Computed values

crystal  symmetry  method  remark  ΔH_mix relative to In4P3As (Amm2) and Al4P3As (Amm2) [meV/atom]
Al3InP3As  Amm2  PBE+D3  doubtful: it includes the strain energy of another functional's geometry  24.46